Calculated properties

2H-WS₂ (space group P63/mmc) with Tc replacing 4.17% of the W atoms (7.7×10²⁰ cm⁻³), 3D bulk layered phase, charge-neutral ordered dopants, undoped r2SCAN+rVV10 cell, mm2 dopant site, no spin-orbit
functional: r2SCAN on r2SCAN+rVV10 geometries
remark: not checked against measurements; another form is close in energy, and other methods may prefer it; the conduction band edge is ill-defined
doping-induced shift of the lowest level of the split conduction band edge (minority spin): -0.206 eV
spectral weight, lowest split CBM level (minority spin): 22 %
minority-spin CB edge shift (doped − undoped), second-lowest split level: -0.077 eV
CBM spectral weight in the second lowest of its split levels (minority spin): 14 %
doping-induced shift of the third-lowest level into which the conduction band edge splits, minority spin: 0.010 eV
SW of the third-lowest conduction-band-edge sublevel, minority spin: 40 %

Pb-doped GaSb (F-43m, 5.5×10²⁰ cm⁻³, 3.12% of Ga sites substituted), without spin-orbit coupling, r2SCAN+rVV10 cell size and shape kept as before doping, periodically spaced neutral dopants
functional: r²SCAN
remark: not checked against measurements; its carriers are neither clearly free nor bound
ΔE of the lowest split CBM level (doped minus undoped): -0.283 eV
spectral weight of the lowest level of the split conduction band edge: 19 %
ΔE_C on doping, 2nd-lowest sublevel of the split edge: -0.008 eV
spectral weight of the second-lowest level formed by splitting of the conduction band edge E_c: 79 %

2H-MoTe₂ (space group P63/mmc) with Zr replacing 4.17% of the Mo atoms (5.4×10²⁰ cm⁻³), 3D bulk layered phase, charge-neutral ordered dopants, undoped r2SCAN+rVV10 cell, mm2 dopant site, no spin-orbit
functional: r2SCAN on r2SCAN+rVV10 geometries
remark: not checked against measurements; another form is close in energy, and other methods may prefer it; its carriers are neither clearly free nor bound
doping-induced shift of the lowest sublevel of the split conduction band edge (majority spin): -0.207 eV
spectral weight of the lowest level arising from conduction-band-edge splitting in the majority-spin channel: 15 %
dopant-induced energy shift of the second-lowest level arising from conduction-band-edge splitting in the majority-spin channel: 0.004 eV
spectral weight of the second-lowest CBM-derived level (majority spin): 35 %
ΔE on doping of the third-lowest level into which the CB edge splits, majority spin: 0.062 eV
spectral weight of the third-lowest level into which the conduction band edge splits, majority spin: 41 %

AlSb (F-43m) with 6.25% of the Al atoms replaced by Ge (1.1×10²¹ cm⁻³), without spin-orbit coupling, r2SCAN+rVV10 cell size and shape kept as before doping, periodically spaced neutral dopants
functional: HSE06 on r2SCAN geometries
remark: not checked against measurements; its carriers are neither clearly free nor bound; the conduction band edge is ill-defined
doping-induced shift of the lowest level of the split conduction band edge (minority spin): -0.386 eV
spectral weight, lowest split CBM level (minority spin): 25 %
minority-spin CB edge shift (doped − undoped), second-lowest split level: 0.055 eV
CBM spectral weight in the second lowest of its split levels (minority spin): 73 %